DFT results

Crystal	Space group	System	Method	Result
monoclinic hafnium(IV) oxide	No. 14	B at the Hf position (BHf), charge 0, spin 1/2, about C1 symmetry, nucleus: O with 3 Hf at 2.08 to 2.19 Å and 1 O at 2.19 Å, 2.19 Å from the atom with the most spin	HSE06 hybrid DFT	isotropic ¹⁷O hyperfine coupling a -57.1 MHz; axial ¹⁷O hyperfine coupling b (A∥ = a + 2b) -50.4 MHz; quadrupole coupling eQVzz/h of ¹⁷O -5.52 MHz; field-gradient asymmetry η 0.43; net spin on the atom (in its Voronoi cell) 0.309 electrons; net s spin on the atom (in its PAW sphere) 0.009 electrons
alpha-quartz SiO2	P3221	Tc on Si's site, charge +2, spin 1/2, about C2 symmetry, nucleus: O with 2 Si at 1.58 to 1.62 Å, 3.91 Å from the atom with the most spin, mean of 2 alike	PBEsol on HSE06 geometries	isotropic ¹⁷O hyperfine coupling a -0.46 MHz; axial ¹⁷O hyperfine coupling b (A∥ = a + 2b) -0.67 MHz; quadrupole coupling eQVzz/h of ¹⁷O -5.19 MHz; net spin on the atom (in its Voronoi cell) 0.002 electrons
alpha-aluminum(III) oxide	No. 167	pair made of interstitial O and interstitial O (O(i)–O(i)), charge +2, spin 1, about C1 symmetry, nucleus: O with 4 Al at 1.87 to 1.99 Å, 2.41 Å from the atom with the most spin	HSE06 hybrid DFT	isotropic ¹⁷O hyperfine coupling a -6.40 MHz; axial ¹⁷O hyperfine coupling b (A∥ = a + 2b) -6.13 MHz; quadrupole coupling eQVzz/h of ¹⁷O 1.82 MHz; field-gradient asymmetry η 0.63; net spin on the atom (in its Voronoi cell) 0.067 electrons; net s spin on the atom (in its PAW sphere) 0.002 electrons